Calculated properties

We ran PET-OMat-S (machine-learned potential) on orthorhombic Mn₂NiSn₃ in Cmmm, #65 and found that its bulk modulus is 71 GPa.
We ran SevenNet-0 (machine-learned potential) on triclinic Ag₅Al₄ in P1̄, #2 and found that its formation energy is -0.07 eV per atom.